Computed values

Formula, Case, Theory, Remark, Result
bare Ru(0001) surface, "reaction [C4H9S]* + AlMe3 → Me* + [C4H9S]AlMe2* (AlMe3 = trimethylaluminium) at a full inhibitor layer of butanethiol (bound by BuSH → C4H9S* + ½ H2; 5.7 per nm²), less one molecule per cell,, 1.57 nm² surface unit cell", optB88-vdW//r2SCAN+rVV10, not checked against measurements, "ΔE, separated reactants → adsorbed products -0.73 eV"
MoOBr3(a) → MoBr3(a) + O(a) on the Mo(111) facet, -, rev-vdW-DF2, this method puts whole depositions too far uphill, "energy change of the surface reaction, each species adsorbed on its own -1.67 eV"
hydroxylated α-cristobalite SiO2(101) (4.9 single silanols/nm²), "reaction O-H* + Ru(EtCp)2 → O-Ru(EtCp)* + EtCpH (Ru(EtCp)2 = bis(ethylcyclopentadienyl)ruthenium) at a full inhibitor layer of (dimethylamino)trimethylsilane (bound by SiMe3(NMe2) + H* → SiC3H9* + C2H7N; 2.5 per nm²), less one molecule per cell,, 1.63 nm² surface unit cell", rev-vdW-DF2//r2SCAN+rVV10, not checked against measurements, "ΔE, separated reactants → adsorbed products 0.79 eV"
CCHCH2CHCCHCH2CO(a) → CCHCH2CHCCCH2CO(a) + H(a) on the Ir(111) facet, -, r2SCAN+rVV10//rev-vdW-DF2, not checked against measurements, "energy change of the surface reaction, each species adsorbed on its own -0.01 eV"